Computed values

Calculations on tetragonal CoPtNi₆ in P4/mmm with EAM (force field) yield a frequency of the lowest Γ-point optical mode (negative values denote imaginary frequencies) of 114.7 cm^-1.
Calculations on cadmium(II) telluride (CdTe) (under uniaxial strain of -0.8% in the [001] direction) with DFT (PBE) yield a ΔE vs. the undeformed cell of 0.180 meV/atom and a uniaxial stress (tension positive) of -0.185 GPa.
With PET-OMAD-S+D3(BJ) (machine-learned potential), we obtain for rhombohedral Cd₅S₃Se₂ in R3m (biaxially strained by -1% in the (0001) plane) a frequency of the lowest Γ-point optical mode (negative values denote imaginary frequencies) of 21.13 cm^-1.
With PBE0, we obtain for Al5P2As3 in Imm2 a computed E_gap of 2.69 eV.